Calculated properties

According to DFT-r2SCAN, LiTi₃N₄ (space group Cmmm, no. 65) has a bare Drude plasma energy of 4.68 eV, an unscreened plasma energy (minimum over polarisation directions) of 4.44 eV, a lowest-energy plasmon of 1.32 eV, a width of the transparent region above the plasmon frequency of 0.18 eV, a percentage of solar radiation absorbed by an opaque slab of 57 % and a VLT (10 nm film) of 42 %. At the DFT-r2SCAN level, LiEu₂H₄ (space group I4/mmm, no. 139) shows a bare Drude plasma energy of 1.79 eV, a lowest-energy plasmon of 9.83 eV, a percentage of solar radiation absorbed by an opaque slab of 72 %, a VLT (10 nm film) of 56 %, a width of the hyperbolic region of 0.00 eV and an average imaginary part of the interband relative permittivity (800–2500 nm) of 5.9. At the DFT-r2SCAN level, Sc₃AuN (space group Imma, no. 74) shows a bare Drude plasma energy of 2.82 eV, an unscreened plasma energy (minimum over polarisation directions) of 2.65 eV, a lowest-energy plasmon of 13.09 eV, a percentage of solar radiation absorbed by an opaque slab of 57 %, a VLT (10 nm film) of 36 % and a width of the hyperbolic region of 0.00 eV. According to r2SCAN+rVV10, La₂Os₂Cl (space group P6₃/mmc, no. 194) has a bare Drude plasma energy of 2.90 eV, an unscreened plasma energy (minimum over polarisation directions) of 0.83 eV, a lowest-energy plasmon of 11.06 eV, a percentage of solar radiation absorbed by an opaque slab of 57 %, a VLT (10 nm film) of 39 % and a width of the hyperbolic region of 0.00 eV. According to DFT-r2SCAN, Yb₂Cu₄As₃ (space group P6̄2m, no. 189) has a bare Drude plasma energy of 1.82 eV, an unscreened plasma energy (minimum over polarisation directions) of 1.43 eV, a lowest-energy plasmon of 15.90 eV, a percentage of solar radiation absorbed by an opaque slab of 58 %, a VLT (10 nm film) of 31 % and a width of the hyperbolic region of 0.00 eV. At the DFT-r2SCAN level, CoPtGe₂ (space group Pmc2₁, no. 26) shows a bare Drude plasma energy of 3.52 eV, an unscreened plasma energy (minimum over polarisation directions) of 2.48 eV, a lowest-energy plasmon of 19.53 eV, a percentage of solar radiation absorbed by an opaque slab of 49 %, a VLT (10 nm film) of 20 % and a width of the hyperbolic region of 0.12 eV. At the r2SCAN+rVV10 level, LiPb2Br6 (space group Pnnm) shows a bare Drude plasma energy of 1.36 eV, an unscreened plasma energy (minimum over polarisation directions) of 1.07 eV, a lowest-energy plasmon of 0.74 eV, a width of the transparent region above the plasmon frequency of 0.00 eV, a percentage of solar radiation absorbed by an opaque slab of 85 % and a VLT (10 nm film) of 84 %. At the DFT-r2SCAN level, BaNi2Ga9 (space group P6/mmm) shows a bare Drude plasma energy of 4.16 eV, an unscreened plasma energy (minimum over polarisation directions) of 4.03 eV, a lowest-energy plasmon of 13.27 eV, a −ε′/ε″ (633 nm) of 0.37, a percentage of solar radiation absorbed by an opaque slab of 32 % and a VLT (10 nm film) of 14 %.